{"formula": "ScHf5N4", "sg": "C2/m", "case": "dilute Nb solute", "xc": "r²SCAN", "ΔH_sol(Nb) [eV]": 0.48, "solution energy of Nb at the solubility limit [eV]": 0.48, "ΔV per Nb atom [Å³]": -2.8}
{"formula": "BN4Zr5", "sg": "I4/m, tetragonal", "case": "dilute solid solution of niobium", "xc": "r²SCAN", "ΔH_sol(Nb) [eV]": 0.81, "solution energy of Nb at the solubility limit [eV]": 1.10, "ΔV per Nb atom [Å³]": -3.6}
{"formula": "Co7Pt intermetallic", "sg": "Fm-3m, cubic", "case": "dilute solid solution of niobium", "xc": "r²SCAN", "ΔH_sol(Nb) [eV]": 0.06, "solution energy of Nb at the solubility limit [eV]": 1.55, "ΔV per Nb atom [Å³]": 5.9}
{"formula": "Ti2WRh9", "sg": "R3m", "case": "dilute Nb solute", "xc": "r²SCAN", "ΔH_sol(Nb) [eV]": -2.27, "solution energy of Nb at the solubility limit [eV]": -0.05, "ΔV per Nb atom [Å³]": 2.0}
{"formula": "Ti4C3 (titanium carbide)", "sg": "C2/m, monoclinic", "case": "dilute solid solution of niobium", "xc": "r²SCAN", "ΔH_sol(Nb) [eV]": -0.08, "solution energy of Nb at the solubility limit [eV]": -0.08, "ΔV per Nb atom [Å³]": 2.0}